HSE12s gives the (110) surface of HfSnS3Se (Imm2) (10.4 Å film) a calculated energy gap of 1.70 eV. DFT-HSE06 gives Ag2H2OFI (P2_1, #4) a calculated maximum gap around the Fermi energy of 2.184 eV and a calculated highest occupied to lowest unoccupied eigenvalue gap of 2.184 eV. AM05 predicts that Sc substituting for Mg (ScMg) in AlB2-type magnesium diboride (1 out of 24) has an electronic density of states near the Fermi level (within about 0.4 eV) of 0.223 states/eV per atom. DFT-PBEsol predicts that Se substituting for I (SeI) in a sheet of strontium hydride iodide (1 out of 8) has a cell spin magnetic moment of 1 μ_B. DFT-r2SCAN gives Ti5Nb5Mo2 (C2/m, #12) a unit-cell edge length a of 9.710 Å, a unit-cell parameter b of 4.612 Å, a cell length c of 9.830 Å and an angle β between the conventional lattice vectors a and c of 110.7 °. DFT-HSE06 predicts that S substituting for O (SO) (site 2 of 4) in Ga2GeO5 (Pnnm, #58) (1 out of 20) has a calculated maximum gap around the Fermi energy of 3.698 eV and a calculated highest occupied to lowest unoccupied eigenvalue gap of 3.698 eV. DFT-r2SCAN predicts that a neutral missing W atom (VW) in WPd6Zn (P4/mmm, #123) (32-site supercell) has an electronic density of states near the Fermi level (within about 0.4 eV) of 0.663 states/eV per atom. mTASK predicts that Ga substituting for Fe in Ba3FeO4 (R-3c) (1 in 4) has a highest spin magnetic moment among all atomic sites of 3.570 μ_B. PET-OMat-S (machine-learned potential) predicts that neutral Ge on the Ir site (GeIr) (site 2 of 3) in Y2Ir4GeSi3 (P-4m2, #115) (30-atom simulation cell, with respect to the elemental phases) has a defect formation enthalpy ΔH_f of 2.24 eV. DFT-HSE06 predicts that the (101) surface of Ti3MoCo2 (P4/mmm) (5.7 Å film) has a work function φ of 3.90 eV. DFT-HSE06 predicts that neutral B at an interstitial site (B_i) in Sc2ZrGa9 (P4/mmm, #123) (48-site supercell) has an electronic density of states near the Fermi level (within about 0.4 eV) of 0.309 states/eV per atom. DFT-r2SCAN predicts that neutral Y on the Sc site (YSc) in Mg14YSc (P4/mmm, #123) (64-site supercell) has a mean outward displacement of first-shell atoms from the defect site of 0.039 Å and a maximum displacement of a host atom from its unrelaxed position of 0.068 Å. DFT-r2SCAN predicts that the (110) surface of VO2 (Cmcm) (14.0 Å film) has an electron affinity (EA) of 4.31 eV. DFT-r2SCAN predicts that the (110) surface of SrHfPd2 (P4/mmm) (4.8 Å film) has a work function φ of 2.85 eV. SG4 gives Ti12In3Sn (Pmmm, #47) an electronic density of states near the Fermi level (within about 0.4 eV) of 1.474 states/eV per atom. DFT-HSE06 predicts that TaNbCrFe (P4mm) (remark: doubtful: it includes the strain energy of another functional's geometry) has a formation enthalpy of 0.24 eV per atom. r2SCAN+D3(BJ) predicts that a neutral Sn-on-S antisite (site 2 of 4) in ZrSnPt2S8 (P-3m1) (36-atom cell, from the pure elements) has a defect formation enthalpy ΔH_f of 2.20 eV. DFT-PBEsol predicts that Co substituting for Pt (CoPt) in Pt3In8Ga (Pm-3m, #221) (1 out of 6) has an electronic density of states near the Fermi level (within about 0.4 eV) of 0.408 states/eV per atom. r2SCAN+D3(BJ)-ATM predicts that N substituting for O (NO) in Zr3Al2O (P4_132, #213) (1 out of 4) has an electronic density of states near the Fermi level (within about 0.4 eV) of 0.547 states/eV per atom. DFT-HSE06 predicts that the (001) surface of KAl2NbO6 (C2/c) (8.5 Å film) has an electron affinity (EA) of 2.79 eV. DFT-HSE06 gives the (100) surface of FePdP (P4/nmm) (9.0 Å film) (remark: doubtful: it includes the strain energy of another functional's geometry) a surface energy σ of -0.15 J m-2. OFR2 gives a neutral N vacancy (site 3 of 6) in Hf6ZrCN6 (R3m) (56-atom cell) an electronic density of states near the Fermi level (within about 0.4 eV) of 0.295 states/eV per atom. r2SCAN+D3(BJ) predicts that NiV2Se6 (C2/m) has a unit-cell edge length a of 12.34 Å, a unit-cell parameter b of 3.218 Å, a cell length c of 10.05 Å, a crystal density of 5.958 g cm⁻³, a mean distance to the closest neighbouring atom of 2.388 Å and an angle β between the conventional lattice vectors a and c of 117.6 °. PET-OMAD-S (machine-learned potential) gives a neutral C interstitial in Ge2SiC (Pm) (24-atom cell, from the pure elements) a defect formation enthalpy ΔH_f of 2.80 eV. DFT-HSE06 gives calcium metagermanate (R-3, #148) a calculated minimum direct energy gap of 6.097 eV. SG4 gives the (11-20) surface of MgSn2As2 (R-3m) (4.0 Å film) (remark: doubtful: it includes the strain energy of another functional's geometry) a surface energy σ of 0.60 J m-2. DFT-HSE06 gives the Zr3CoNi2Al3(10-10) surface (P-62m, #189) (slab thickness = 11.7 Å) an electronic density of states near the Fermi level (within about 0.2 eV) of 0.529 states/eV per atom. vdW-DF-C09 gives RbO4Br (Pnma, #62) a calculated maximum gap around the Fermi energy of 3.903 eV and a calculated highest occupied to lowest unoccupied eigenvalue gap of 3.903 eV. DFT-HSE06 predicts that the Sr3Ti2O6(101) surface (I4/mmm, #139) (slab thickness = 3.8 Å) (remark: doubtful: it includes the strain energy of another functional's geometry) has a surface energy σ of 0.95 J m-2. TASK gives AlSiO3 (P-31m, #162) an electron effective mass m* of 1.28 m_e. PBEsol+SOC predicts that Bi substituting for Mn (12-fold site) in Mn4N (Pm-3m) (12.5% Bi) (remark: doubtful) has an electronic density of states near the Fermi level (within about 0.4 eV) of 0.861 states/eV per atom, a cell spin magnetic moment of 0.095 μ_B, a highest spin magnetic moment among all atomic sites of 3.329 μ_B and a largest single-atom μ_orb (magnitude) of 0.029 μ_B. mTASK gives LaYAuSi3 (Fmmm, #69) an electronic density of states near the Fermi level (within about 0.4 eV) of 0.278 states/eV per atom.